DFT results

Calculations on an O atom (bonded to 2 In and 1 Zn; 3.50 Å from the defect) at an O vacancy holding two H (charge 0; as two H on metals; the missing O was bonded to 2 In and 2 Zn; nearest metals In at 1.9 Å, In at 2.2 Å, Zn at 2.3 Å, Zn at 2.3 Å and Ga at 3.4 Å) in amorphous InGaZnO4 of low density (5.24 g/cm³) with r2SCAN (remark: such values missed their lab check; a learned potential made the glass) yield a ¹⁷O NMR quadrupolar coupling parameter C_Q of 5.31 MHz and an electric field gradient asymmetry parameter of 0.58.